Computed values

Calculations on the (170) surface plane of orthorhombic B4 Nb3 Rh2 [Immm] with DFT (r2SCAN) yield a surface formation energy of 2.48 J/m2.
With DFT (r2SCAN), we obtain for hexagonal Be3 O4 Sr1 [P-62c] a shear elastic modulus of 85 GPa and a tensile modulus of 214 GPa.